elementary step acac* + H2O* -> Hacac* + OH* on the Ir(100) surface, Hacac: acetylacetone (enol), acac: acetylacetonate by RPBE//rev-vdW-DF2 => transition-state energy relative to the separately adsorbed reactants 0.93 eV